Computed values

| Crystal | Space group | System | Method | Remark | Tensile stress across the cleavage plane when rigidly opened by 0.25 Å [GPa] | Tensile stress across the cleavage plane when rigidly opened by 0.45 Å [GPa] | Tensile stress across the cleavage plane when rigidly opened by 0.65 Å [GPa] | Tensile stress across the cleavage plane when rigidly opened by 0.9 Å [GPa] | Tensile stress across the cleavage plane when rigidly opened by 1.4 Å [GPa] | Tensile stress across the cleavage plane when rigidly opened by 2.2 Å [GPa] |
|---|---|---|---|---|---|---|---|---|---|---|
| GaN | P63mc | decohesion at a (10-10) layer of boron atoms substituting for gallium, B4 structure, planar density of boron atoms 1.51/nm², equivalent to 1 in 4 primitive cells of the plane, zero net cell charge, atomic layers 1.84 Å apart at the cleavage plane, each half ending in Ga and N | r2SCAN meta-GGA | - | 33.3 | 38.2 | 35.8 | 28.8 | 15.0 | 4.38 |
| Rh | Fm-3m | decohesion at a (111) layer of nickel atoms substituting for rhodium, nickel sheet concentration 4.0/nm², equivalent to 1 in every 4 primitive planar cells, neutral supercell, split at an interlayer distance of 2.19 Å | r2SCAN meta-GGA | r2SCAN probably overstates the clean faces' magnetism | 28.4 | 33.4 | 31.7 | 25.9 | 14.6 | 4.88 |